crystal  space group  system  functional  remark  result
CaGaO(BO3)  Ccc2, #37  O monovacancy, on the 8d position, fractional coordinates 0.15, 0.37, 0.73  r2SCAN with HSE06 band edges  further charges may be stable  (+2/0) transition level above the valence band 3.25 eV; (+2/0) transition level below the conduction band 2.61 eV
K2CuP4O12  Cc, #9  (010) face, terminated by 2 O over 2 P  r²SCAN  -  surface energy 0.59 J/m^2
diamond-cubic Ge  Fd-3m  Si on Ge's site next to interstitial H  HSE  shallow levels aren't counted  most positive stable charge state 1 e; most negative thermodynamically stable charge state -1 e
Mg2GeS4  Pnma  N on S's site, site 4c at 0.41 0.25 0.28, in the growth that favours it most  r2SCAN with HSE06 band edges  -  formation energy at the VBM for charge state +2 2.76 eV; formation energy at the VBM for charge state 0 3.20 eV; formation energy at the VBM for charge state -1 4.06 eV
TlTaOBr2Cl2  C2  neutral Cl vacancy, Cl-rich  r2SCAN+rVV10  -  ΔEf without atomic relaxation 3.83 eV
Ba3In2O6  I4/mmm, #139  (101) face, terminated by InO over O  r²SCAN  -  outward shift δz of outer In atoms with respect to mid-slab -0.16 Å; outward shift δz of outer O atoms with respect to mid-slab 0.04 Å
Ag2CdO4  I41/a, #88  Ag-on-Cd antisite, in equilibrium with the host's decomposition products  r2SCAN with HSE06 band edges  -  formation energy for EF in the middle of the band gap 0.84 eV
double perovskite barium indium tantalate  -  O monovacancy  r2SCAN with HSE06 band edges  further charges may be stable  ZPL position for hole capture by a center of charge +1 2.98 eV; Franck–Condon shift for hole capture at charge +1 1.10 eV; mean phonon energy ħω for hole capture at q = +1 51 meV; lower bound on the Huang–Rhys factor S for hole capture in charge state +1 21.6; classical barrier height Eb for nonradiative h⁺ capture at q = +1 0.81 eV; PL peak position for radiative hole capture by the +1 charge state 1.88 eV
Ba4In2Te2Se5  P4/mbm  Te vacancy  DD-RSH-CAM  further charges may be stable  (+2/0) transition level above the valence band 0.94 eV; (+2/0) transition level below the conduction band 2.14 eV; (0/-1) acceptor level above the valence band 2.34 eV; (0/-1) acceptor level below the conduction band 0.74 eV; (-1/-2) double acceptor level above the valence band 2.35 eV; (-1/-2) double acceptor level below the conduction band 0.73 eV
ε-Cu3Sn  Cmcm, #63  neutral Sn monovacancy, Sn-rich chemical potential, lattice site 4c, frac. coords. [0, 0.93, 0.25]  r²SCAN  ends as Cu on Sn's site beside a vacancy of Cu  defect formation enthalpy ΔHf 0.77 eV
LuTa3O9  P21/m, #11  (10-2) face, terminated by 2 O over 2 O and O  r²SCAN  -  outward shift δz of outer O atoms with respect to mid-slab -0.07 Å
GaN  -  Cr migration by the interstitial mechanism, wurtzite, charge +3, unpaired electrons: 3  RPA+ on r2SCAN's orbitals  this method missed its lab check  diffusion barrier in the (0 0 1) plane 2.21 eV
CsNbB2O6  Pmn21  Ba on Cs's site  r2SCAN with HSE06 band edges  further charges may be stable  ZPL position for hole capture by a center of charge 0 3.93 eV; Franck–Condon shift for hole capture at charge 0 1.02 eV; mean phonon energy ħω for hole capture at q = 0 99 meV; classical barrier height Eb for nonradiative h⁺ capture at q = 0 2.08 eV; PL peak position for radiative hole capture by the 0 charge state 2.91 eV; FWHM at 300 K of the luminescence from hole capture by a centre of charge 0 0.76 eV
NiPdAs  P-62m  neutral Pd vacancy, Pd-rich  r²SCAN  -  defect formation enthalpy ΔHf 0.25 eV
Li5In4  P-3m1, #164  (0001) face, terminated by Li over In  r²SCAN  -  surface energy 0.58 J/m^2
nickel gallate (NiGa2O4)  P4122, #91  (100) face, terminated by half a plane of O over half a plane of Ga2O2 and NiGa3O4  r2SCAN+U  -  surface energy 1.73 J/m^2